Calculated properties

- ordered Sn0.125Si0.375Ge0.5 in P-43m, No. 215: r2SCAN meta-GGA average volume per atom 23.0 Å³ per atom
- (001)-oriented tetragonal tungsten silicide surface in I4/mmm, No. 139, t_film = 3.9 Å: GGA-PBE density of states within about 0.2 eV of the Fermi energy 1.063 states/eV per atom